Relaxed structures from a DFT study of the recoil ejection of Al from the surface of initially bare Al(100), then modified (added F: 0.8 per nm²)

They can include metastable forms, forms that only their symmetry keeps from distorting, and reference structures, such as a clean host or a free molecule. Many lattices were held, and may come from another functional. Learned potentials proposed many of the starting structures, and made any amorphous part.

A slab (80 Al and 1 F atoms), relaxed in r2SCAN with the first 32 atoms held:
81
Lattice="11.281 0 0 0 11.281 0 0 0 23.3" pbc="T T F"
Al 1.41 1.41 2
Al 4.23 1.41 2
Al 7.051 1.41 2
Al 9.871 1.41 2
Al 1.41 4.23 2
Al 4.23 4.23 2
Al 7.051 4.23 2
Al 9.871 4.23 2
Al 1.41 7.051 2
Al 4.23 7.051 2
Al 7.051 7.051 2
Al 9.871 7.051 2
Al 1.41 9.871 2
Al 4.23 9.871 2
Al 7.051 9.871 2
Al 9.871 9.871 2
Al 0 0 3.994
Al 2.82 0 3.994
Al 5.641 0 3.994
Al 8.461 0 3.994
Al 0 2.82 3.994
Al 2.82 2.82 3.994
Al 5.641 2.82 3.994
Al 8.461 2.82 3.994
Al 0 5.641 3.994
Al 2.82 5.641 3.994
Al 5.641 5.641 3.994
Al 8.461 5.641 3.994
Al 0 8.461 3.994
Al 2.82 8.461 3.994
Al 5.641 8.461 3.994
Al 8.461 8.461 3.994
Al 1.409 1.41 6.07
Al 4.231 1.41 6.07
Al 7.066 1.41 6.071
Al 9.856 1.41 6.071
Al 1.412 4.232 6.073
Al 4.229 4.232 6.073
Al 7.049 4.23 6.079
Al 9.873 4.23 6.079
Al 1.415 7.051 6.086
Al 4.226 7.051 6.086
Al 7.052 7.051 6.065
Al 9.87 7.051 6.065
Al 1.412 9.87 6.073
Al 4.229 9.87 6.073
Al 7.049 9.871 6.078
Al 9.873 9.871 6.079
Al 2.82 0 8.121
Al 5.651 0.007 8.13
Al 8.461 0.004 8.144
Al 11.271 0.006 8.13
Al 2.82 2.82 8.121
Al 5.651 2.814 8.13
Al 8.461 2.817 8.143
Al 11.271 2.814 8.131
Al 5.655 5.64 8.132
Al 11.266 5.64 8.132
Al 5.655 8.462 8.132
Al 11.266 8.462 8.132
Al 8.461 5.64 8.151
Al 2.82 5.652 8.168
Al 2.82 8.449 8.168
Al 8.461 8.461 8.151
Al 1.397 4.189 10.135
Al 4.243 4.188 10.134
Al 1.397 9.913 10.134
Al 4.243 9.914 10.134
Al 1.411 1.411 10.17
Al 4.229 1.411 10.17
Al 7.053 1.41 10.174
Al 9.868 1.41 10.174
Al 7.06 4.222 10.172
Al 9.861 4.222 10.172
Al 1.363 7.051 10.209
Al 4.278 7.051 10.209
Al 7.029 7.051 10.207
Al 9.892 7.051 10.207
Al 7.06 9.879 10.172
Al 9.861 9.879 10.172
F 2.821 7.051 11.374
